First-principles data

We ran r²SCAN on the (11-20) surface of BeZn4S3Te2 (space group R3m) (3.9 Å film) and found that its surface energy σ is 0.17 J m⁻².
When a (001) film of HfCdF6 (ca. 8 Å thick, outermost fluorine exchanged for chlorine) is calculated with HSE, the calculated energy band gap is 5.35 eV.